First-principles data

Compound & Space group & Functional & Resistivity times mean free path, ρλ (in the basal plane) [10⁻¹⁶ Ω m²] & Resistivity times mean free path, ρλ (along c) [10⁻¹⁶ Ω m²] \\
\hline
bct indium & - & GGA-PBE & 6.631 & 7.580 \\
tungsten phosphide (WP) & P$\bar{6}$m2 & r2SCAN meta-GGA & 12.35 & 8.177 \\